Al3PAs2 in I-4m2, (100) surface, 4.0 Å film
functional: RPBE
remark: doubtful: it includes the strain energy of another functional's geometry
surface energy: 0.56 J/m2

LiMg2Ga in Fm-3m, (110) surface, 6.9 Å film
functional: PET-OMAD-S (machine-learned potential)
surface energy: 0.65 J/m2